Computed values

[PBE] Ti₂CN in R3̄m, Zr-for-Ti substitution, 1 in 14: DOS within ~0.4 eV of E_F = 0.323 states/eV per atom
[r²SCAN] TaNb3N4 in P-6m2: DOS within ~0.4 eV of E_F = 0.173 states/eV per atom
[PBE+D3] ZnTe, film with its surfaces parallel to the (101̄0) planes, about 11 Å thick: IP = 5.21 eV
[HSE06] trirutile FeTa₂O₆, (100) face, 9.6 Å film: magnetic moment = 0.44 μB/atom
[PBE] hcp Cu, (0001) face, 8.4 Å film: surface energy σ = 1.28 J/m2 [measured: Cu (Fm-3m): mean surface energy = 1.725 J/m²]
[r²SCAN] Si, film with its surfaces parallel to the (001) planes, about 10 Å thick, with Pb for the outermost Si: calculated bandgap energy = 0.00 eV
[HSE06@PBE] beta-Si₃N₄, (0001) face, 7.3 Å film: IP = 6.70 eV
[SevenNet-l3i5 (machine-learned potential)] ferruccite (NaBF₄), (001) face, 10.4 Å film: surface energy σ = 0.16 J/m2
[PBEsol] MgTaNbO₆ in P4̄2₁m, (100) face, 4.7 Å film: IP = 7.99 eV
[PBE] CdSnO₃ in C2/m: average nearest-neighbor distance around Cd (CN = 4) = 2.243 Å
[PBE] Bi₄TeS₅, atomically thin sheet: conduction band minimum below the vacuum level = 5.29 eV
[PET-MAD-S 1.6 (machine-learned potential)] Ba₄Sr in I4/m (remark: without LO-TO splitting): ω_max(Γ) = 79 1/cm
[PET-OMat-S+D3(BJ) (machine-learned potential)] In₄TeSe₂S in P3m1, Br-for-Se substitution (site 2 of 2), 1 in 8: energy of substitution = 0.01 eV
[PBEsol] wurtzite LiBr in P6₃mc, (101̄0) face, 14.3 Å film: surface energy σ = 0.19 J/m2
[PBE0] ScGaAlN3 in P3m1: calculated largest E_g near the Fermi energy = 4.491 eV, calculated HOMO-LUMO energy gap ΔE_HL = 4.491 eV
[PBE] Li2NaAgS2 in P-4m2, Cd substituting for Li (site 2 of 2), 1 in 8: unit-cell edge length a = 4.394 Å, lattice parameter c = 6.106 Å, ⟨d⟩ from the doped site to its 4 NNs = 2.778 Å, relative change in volume per atom = 3.674 %
[rev-vdW-DF2] H₄CdZnO₄ in P2/m, neutral O monovacancy (1-fold site), 30-atom cell, from the pure elements: E_f = 3.36 eV
[PBEsol] MnCoAlSi in F-43m, Bi substituting for Si, 1 in 8 (remark: doubtful): energy of substitution = 4.06 eV
[PBEsol] MnNiP in P6̄2m, Cu-for-Ni substitution, 16.7% Cu (remark: doubtful: the average over energy may be far from the value at the Fermi level itself, and can even change the other way): spin polarization near the Fermi level = -46.51 %
[PBEsol] YbTlSSe in R3m, neutral Tl monovacancy, 28-atom cell: average outward breathing displacement of the defect's nearest neighbours = 0.039 Å, maximum host-atom displacement = 0.087 Å
[PBE] WP₂ in Cmc2₁, (010) face, 16.6 Å film: surface energy σ = 1.43 J/m2
[PBE+D3(BJ)] Janus SnSSe, atomically thin sheet, 2 layers (remark: doubtful): IP = 6.36 eV
[PBEsol] LiMgH3 in R3c: atomic volume = 9.2 A^3/atom
[PBEsol] B₃N₂P in P3m1, neutral B monovacancy (next to 3 N), 24-atom cell, from the pure elements: E_f = 2.85 eV